Simulation summary

Crystal & Space group & System & Method & Seebeck coefficient without doping at 300 K on which both models of scattering agree [μV/K] \\
\hline
zinc blende mercury(II) selenide & F-43m & temperature: 300 & PBEsol & -31 \\